Calculations on ordered Cu3Te1.5Se0.5 (space group R3, #146) with MACE-MPA-0 (machine-learned potential) yield a compression modulus of 54 GPa. Calculations on RbKAuAs (space group Ama2, #40) (pressure: 6 GPa) with DFT (PBEsol) (remark: doubtful) yield a static relative permittivity of 12.7. Calculations on FeNiSi8 (space group Cmmm, #65) with hybrid DFT (HSE06) yield a density of states within about 0.2 eV of the Fermi energy of 0.162 states/eV per atom. Calculations on ScB4N5 (space group I-4m2, #119) with MACE-MPA-0 (machine-learned potential) (remark: doubtful: the cell is unstable against strain in DFT) yield an elastic stiffness constant C11 of 595.2 GPa, an elastic stiffness constant C12 of 87.03 GPa, an elastic stiffness constant C13 of 203.8 GPa, an elastic stiffness constant C33 of 476.0 GPa and an elastic stiffness constant C44 of -700.0 GPa. With AM05, we obtain for Hf2CrN3 (space group Immm, #71) (-1.5% biaxial strain parallel to (001)) a density of states within about 0.2 eV of the Fermi energy of 0.308 states/eV per atom, a spin polarisation of the electronic states near the Fermi level of -20.50 % and a highest spin magnetic moment among all atomic sites of 2.307 Bohr magnetons. Calculations on RhTeS2 (space group C2/m, #12) (+1.6% biaxial strain parallel to (001)) with HISS yield a computed band gap Eg of 0.00 eV. Calculations on ZrRh (space group Pnma, #62) with hybrid DFT (HSE06) yield a computed band gap Eg of 0.00 eV. In experiments on ZrRh (phase not stated), the band gap is 0 eV (a metal, no gap). With optPBE-vdW, we obtain for BaCrNiAs2 (space group I-4m2) (at 12 GPa) a density of states within about 0.2 eV of the Fermi energy of 0.487 states/eV per atom, a spin polarisation of the electronic states near the Fermi level of 36.22 % and a highest spin magnetic moment among all atomic sites of 2.039 Bohr magnetons.